Calculated properties

interstitial O in a stack of orthorhombic Hf0.5Zr0.5O2 between TiN(111) electrodes with 5.6 more O per nm², 7.5 Å from the electrode's outer plane at interface 1, in the orthorhombic Hf0.5Zr0.5O2, 6.3×10¹³ per cm²
functional: LAK
remark: one site in one model
defect-to-electrode electron transfer (Bader charge analysis): -0.79
net Bader charge of the O atom: -1.35 e

V_O in W(110)/a-Al2O3/W(110), N = 8.8×10¹³ cm⁻², a-Al2O3 site coordinated to 3 Al, 7.2 Å from the electrode's outermost plane at interface 1
functional: HSE06
remark: one site in one model; unstable Bader basins
defect-to-electrode electron transfer (Bader charge analysis): 0.02

Si on Hf's site in a stack of monoclinic HfO2(010) between W(110) electrodes, 2.8 Å from the electrode's outer plane at interface 1, at a site bonded to 5 O, 9.4×10¹³ per cm²
functional: PBEsol
remark: one site in one model; includes another atom's leaving its site
defect-to-electrode electron transfer (Bader charge analysis): -0.60
net Bader charge of the Si atom: 2.20 e

F interstitial in an amorphous Al2O3 stack sandwiched between TaN(001) electrodes, with 4.8 more O atoms per nm², interface #1, 2.0 Å from the electrode's outermost atomic layer, 8.0×10¹³/cm²
functional: LAK
remark: one site in one model
defect-to-electrode electron transfer (Bader charge analysis): -0.67
net Bader charge of the F atom: -0.88 e

La on Hf's site in a stack of amorphous HfO2 between Pt(111) electrodes, 2.6 Å from the electrode's outer plane at interface 1, at a site bonded to 6 O, 9.9×10¹³ per cm²
functional: LAK
remark: one site in one model; includes another atom's leaving its site; run without spin
defect-to-electrode electron transfer (Bader charge analysis): -0.58
net Bader charge of the La atom: 2.12 e

O site occupied by N in a stack of amorphous Al2O3 between two TiN(001) contacts, 2.1 Å from the outermost atomic plane of the electrode at interface 1, coordinated by 3 Al and 1 Ti, 8.6×10¹³ cm⁻²
functional: r2SCAN
remark: one site in one model
defect-to-electrode electron transfer (Bader charge analysis): -0.53
minimum bond length at the N atom (N–Al bond): 1.81 Å
net Bader charge of the N atom: -2.27 e

Al on Si's site in a stack of amorphous SiO2 between Mo(110) electrodes with 1.8 more O per nm², N = 8.9×10¹³ cm⁻², a-SiO2 site coordinated to 4 O, 3.2 Å from the electrode's outermost plane at interface 1
functional: PBEsol
remark: one site in one model
defect-to-electrode electron transfer (Bader charge analysis): -0.34
net Bader charge of the Al atom: 2.52 e

oxygen vacancy in an O-rich Mo(110)/a-Al2O3/Mo(110) stack (6.2 additional O per nm²), N = 8.9×10¹³ cm⁻², a-Al2O3 site coordinated to 3 Al, 5.9 Å from the electrode's outermost plane at interface 2
functional: LAK
remark: one site in one model; unstable Bader basins
defect-to-electrode electron transfer (Bader charge analysis): 0.01

interstitial O in a stack of amorphous HfO2 between TiN(001) electrodes with 5.2 more O per nm², 1.8 Å from the electrode's outer plane at interface 2, 8.6×10¹³ per cm²
functional: r2SCAN
remark: one site in one model; the defect moves or rebonds away from this site
defect-to-electrode electron transfer (Bader charge analysis): -0.90
minimum bond length at the O atom (O–Ti bond): 1.8 Å
net Bader charge of the O atom: -1.21 e

F_i defect in an MIM stack, Ru(0001)/a-Al2O3/Ru(0001), interface #1, 2.2 Å from the electrode's outermost atomic layer, 10.5×10¹³/cm²
functional: HSE06
remark: one site in one model; run without spin
defect-to-electrode electron transfer (Bader charge analysis): -0.62
net Bader charge of the F atom: -0.87 e

O interstitial in a TiN(001)/monoclinic ZrO2(010)/TiN(001) stack, interface #1, 2.0 Å from the electrode's outermost atomic layer, 9.2×10¹³/cm²
functional: r2SCAN
remark: one site in one model; the defect moves or rebonds away from this site
defect-to-electrode electron transfer (Bader charge analysis): -0.74
minimum bond length at the O atom (O–Ti bond): 2.07 Å
net Bader charge of the O atom: -1.36 e

Cl on O's site in a stack of amorphous SiO2 between Ru(0001) electrodes with 1.1 more O per nm², 2.1 Å from the electrode's outer plane at interface 1, at a site bonded to 1 Ru + 1 Si, 10.5×10¹³ per cm²
functional: r2SCAN
remark: one site in one model; the defect moves or rebonds away from this site
defect-to-electrode electron transfer (Bader charge analysis): 0.14
minimum bond length at the Cl atom (Cl–Ru bond): 2.46 Å
net Bader charge of the Cl atom: -0.47 e

an O vacancy in a stack of amorphous SiO2 between TaN(001) electrodes with 4.0 more O per nm², 3.9 Å from the electrode's outer plane at interface 1, in the amorphous SiO2, at a site bonded to 2 Si, 8.0×10¹³ per cm²
functional: r2SCAN
remark: one site in one model
defect-to-electrode electron transfer (Bader charge analysis): -0.01
shortest distance between Si atoms across the vacancy: 2.41 Å

substitutional silicon on the hafnium site in a monoclinic HfO2(010) capacitor with two Mo(110) electrodes and 5.6 extra oxygen atoms per square nanometer, monoclinic HfO2 region, 3.1 Å away from the last atomic plane of the electrode at interface 1, bonded to 7×O, 9.4×10¹³ cm⁻²
functional: LAK
remark: one site in one model; includes another atom's leaving its site
defect-to-electrode electron transfer (Bader charge analysis): -0.10
net Bader charge of the Si atom: 3.32 e

La-for-Si substitution in the TiN(001)/a-SiO2/TiN(001) stack (excess O: 1.7 nm⁻²), 2.9 Å from the outermost atomic plane of the electrode at interface 1, coordinated by 1 N and 3 O, 8.6×10¹³ cm⁻²
functional: r2SCAN
remark: one site in one model; the defect moves or rebonds away from this site
defect-to-electrode electron transfer (Bader charge analysis): -0.72
minimum bond length at the La atom (La–O bond): 2.2 Å
net Bader charge of the La atom: 2.14 e

C on O's site in a stack of amorphous HfO2 between Ru(0001) electrodes, 1.3 Å from the electrode's outer plane at interface 1, at a site bonded to 3 Hf + 1 Ru, 10.5×10¹³ per cm²
functional: r2SCAN
remark: one site in one model; the defect moves or rebonds away from this site; includes another atom's leaving its site
defect-to-electrode electron transfer (Bader charge analysis): -0.02
minimum bond length at the C atom (C–Ru bond): 1.98 Å
net Bader charge of the C atom: -1.14 e